DFT results

compound  system  theory  Zn-Cl distance (bond that the reaction forms) [Å]  Zn-Cl Mayer bond order (bond that the reaction forms)
entrance-channel complex of the gas-phase CoCl₂ + Zn(C₂H₅)₂ → Co(C₂H₅)Cl + Zn(C₂H₅)Cl exchange reaction  quartet  ωB97X-D3(BJ)  2.76  0.19